formula; case; method; remark; result
a-InZnO (In:Zn = 1:5); "Zn atom (bonded to 4 O; 1.67 Å from the defect) at an O vacancy (charge 0; the missing O was bonded to 1 In and 3 Zn; nearest metals Zn at 1.7 Å, Zn at 1.9 Å, Zn at 2.0 Å, In at 2.6 Å and Zn at 3.1 Å)"; HSE06 on r²SCAN geometries; "such values missed their lab check; a learned potential made the glass; it may ionize in a larger cell"; ⁶⁷Zn C_Q 20.6 MHz
amorphous In-Zn oxide (In:Zn = 1:2); "Zn atom (bonded to 4 O; 3.07 Å from the defect) at interstitial H (charge -1; as a hydroxyl; nearest metals Zn at 2.2 Å, In at 2.5 Å, Zn at 2.5 Å, Zn at 2.6 Å and Zn at 2.7 Å)"; LAK on r²SCAN geometries; "such values missed their lab check; a learned potential made the glass; it may ionize in a larger cell; metals trap two of the electrons, and in HSE06 such forms are almost never as stable as charge +1; includes a lasting rearrangement of the glass"; ⁶⁷Zn C_Q -16.3 MHz
amorphous Ga-Zn oxide (Ga:Zn = 1:1); "Zn atom (with a share of the trapped electrons; neighbours O at 1.89 and 2.01 Å; nearest metal Ga at 2.32 Å; 2.31 Å from the defect) at interstitial H (charge -1; as a hydroxyl; nearest metals Zn at 2.3 Å, Zn at 2.4 Å, Ga at 2.6 Å, Zn at 2.9 Å and Ga at 2.9 Å)"; LAK on r²SCAN geometries; "such values missed their lab check; a learned potential made the glass; metals trap two of the electrons; includes a lasting rearrangement of the glass"; "⁶⁷Zn C_Q 47.8 MHz; quadrupole asymmetry parameter η 0.66"
a-GaZnO (Ga:Zn = 1:5); "Zn atom (bonded to 4 O; 3.17 Å from the defect) at an O vacancy holding one H (charge -1; as H on metal; the missing O was bonded to 2 Ga and 1 Zn; nearest metals Ga at 1.4 Å, Ga at 1.6 Å, Zn at 1.7 Å, Zn at 3.2 Å and Zn at 3.3 Å)"; HSE06 on r²SCAN geometries; "such values missed their lab check; a learned potential made the glass; it may ionize in a larger cell; metals trap two of the electrons, and in HSE06 such forms are almost never as stable as charge +1"; ⁶⁷Zn C_Q 16.3 MHz